LiAg2Ga in Fm-3m, cubic, on the lattice of LiAg2Al
functional: DFT-PBEsol
mean distance to the nearest neighbour: 2.701 Å
mean distance from the Ga site to its 8 nearest neighbours: 2.701 Å

TiTaS2Te2, sheet
functional: DFT-PBEsol
mean distance to the nearest neighbour: 2.537 Å
height between the outermost atoms: 3.787 Å
lattice constant a: 3.446 Å
lattice constant b: 6.048 Å
mean distance from the Ti site to its 6 nearest neighbours: 2.639 Å

TiPO4 in Cmcm, orthorhombic, +1% biaxial strain in the (010) plane, other dimensions held
functional: DFT-PBEsol
mean distance to the nearest neighbour: 1.622 Å
shortest distance from O to its first shell of neighbours: 1.537 Å
longest distance from O to its first shell of neighbours: 1.584 Å

Sn5Ge3Si2 in Cm, +1% biaxial strain in the (001) plane, other dimensions held
functional: DFT-PBE
mean distance to the nearest neighbour: 2.611 Å
shortest distance from Sn to its first shell of neighbours: 2.646 Å
longest distance from Sn to its first shell of neighbours: 2.877 Å

MgSe in P63mc, hexagonal, +2.4% shear strain between [11-20] and [1-100]
functional: DFT-PBE
mean distance to the nearest neighbour: 2.590 Å
shortest distance from Mg to its first shell of neighbours: 2.588 Å
longest distance from Mg to its first shell of neighbours: 2.602 Å

delafossite AgTaN2, +1% biaxial strain in the (11-20) plane, other dimensions held
functional: DFT-r2SCAN
mean distance to the nearest neighbour: 2.110 Å
shortest distance from Ag to its first shell of neighbours: 2.126 Å
longest distance from Ag to its first shell of neighbours: 2.126 Å

MgZn4SeTe4 in Imm2, +2.4% uniaxial strain along [001], other dimensions held
functional: DFT-PBE
mean distance to the nearest neighbour: 2.667 Å
shortest distance from Mg to its first shell of neighbours: 2.808 Å
longest distance from Mg to its first shell of neighbours: 2.811 Å

Sr3SnSe in P3m1, trigonal, on the lattice of Sr3GeSe
functional: DFT-PBE
mean distance to the nearest neighbour: 3.161 Å
mean distance from the Sn site to its 6 nearest neighbours: 3.216 Å

HfSnS4 in P-4m2, tetragonal, on the lattice of HfTiS4
functional: DFT-PBEsol
mean distance to the nearest neighbour: 2.455 Å
mean distance from the Sn site to its 4 nearest neighbours: 2.486 Å

Ge2CO6 in C2, monoclinic, +1.5% shear strain between [010] and [100]
functional: DFT-PBEsol
mean distance to the nearest neighbour: 1.547 Å
shortest distance from O to its first shell of neighbours: 1.393 Å
longest distance from O to its first shell of neighbours: 1.739 Å

ordered Ge0.5Si2.5N4 in Pm, monoclinic, +3% biaxial strain in the (001) plane, other dimensions held
functional: DFT-PBEsol
mean distance to the nearest neighbour: 1.769 Å
shortest distance from N to its first shell of neighbours: 1.739 Å
longest distance from N to its first shell of neighbours: 1.868 Å

Fe2PtNi in Cmmm, orthorhombic, -3% biaxial strain in the (010) plane, other dimensions held
functional: DFT-PBEsol
mean distance to the nearest neighbour: 2.491 Å
shortest distance from Fe to its first shell of neighbours: 2.491 Å
longest distance from Fe to its first shell of neighbours: 2.553 Å